LDA (VWN) predicts that Sc$_{2}$CS (space group R$\bar{3}$m) (cell parameters taken from Sc$_{2}$NS) has a D(E) averaged from about 0.2 eV below to about 0.2 eV above E$_{F}$ of 0.088 states/eV per atom.